{"formula": "Ag1 Ir2 Li1 O6", "sg": "R3, rhombohedral", "case": "neutral lithium vacancy (V_Li), 40-atom cell, from the pure elements", "xc": "GGA-PBEsol", "formation energy E_f [eV]": 3.7}